{"formula": "Hf4CuP", "sg": "P4/mcc", "case": "Zn dopant on a Cu site, 1 in 4", "xc": "SOGGA", "remark": "doubtful: it includes the strain energy of another functional's geometry", "substitution energy [eV]": -0.14}
{"formula": "CaPt2In7", "sg": "I4/mmm", "case": "neutral In vacancy (12-fold site), 30-atom cell, from the pure elements", "xc": "r²SCAN", "formation energy [eV]": 1.21}